[r2SCAN] orthorhombic intermetallic MgNi3PdAg4 in Imm2: magnetic moment per atom = 0.16 μ_B/atom
[PBEsol] hexagonal TbB2 (terbium boride) in P6/mmm, (11-20)-oriented surface, film thickness 8.0 Å: magnetic moment per atom = 2.03 μ_B/atom